Computed values

formula  symmetry  case  theory  remark  ΔH_f [eV atom⁻¹]  experiment
B2La2N3Ni2Y  I4/mmm, No. 139  -  HSE  doubtful: it includes the strain energy of another functional's geometry  -1.08  -
AlInLa4O  I4mm, No. 107  -  SevenNet-0 (machine-learned potential)  -  -1.10  -
alpha-osmium tetraphosphide  P21/c, No. 14  -  HSE  -  -0.51  -
Mo6NbTaTi  Fmm2, No. 42  -  SevenNet-0 (machine-learned potential)  -  -0.19  -
CsIn6K3  I4mm, No. 107  -  r²SCAN  doubtful: it includes the strain energy of another functional's geometry  -0.27  -
IrTa  P4/mmm, No. 123  -  optB86b-vdW  doubtful: it includes the strain energy of another functional's geometry  -0.60  -
AlCoGa3RuSc3  P-6, No. 174  -  r²SCAN  -  -0.58  -
SrCO3 (strontium carbonate)  Ama2, No. 40  -  HSE  -  -2.32  SrCO3 (strontianite, Pnma): formation enthalpy = -1218.7 kJ/mol (298 K)
Al2In3PSb4  R3m, No. 160  -  PET-MAD-S 1.6 (machine-learned potential)  -  -0.26  -
Al2Au3NiZr2  P3m1, No. 156  -  r²SCAN  -  -0.62  -
Cr5W  C2/m, No. 12  -  optPBE-vdW  doubtful: it includes the strain energy of another functional's geometry  0.06  -
NbRu3  I4/mmm, No. 139  -  GGA-PBEsol  -  -0.07  -
Au8Sn2SiGeSb4  C2/m  -  r2SCAN-L  doubtful: it includes the strain energy of another functional's geometry  0.07  -
HfSe8Ti2V  P2/m, No. 10  freestanding sheet, 1-layer-thick film  HSE06+D3(BJ)  doubtful: it includes the strain energy of another functional's geometry  -1.05  -
Co2ErSi2  I4/mmm, No. 139  -  MACE-MPA-0 (machine-learned potential)  -  -0.84  -
Ag7Au3  C2/m, No. 12  -  GGA-PBEsol  -  -0.05  -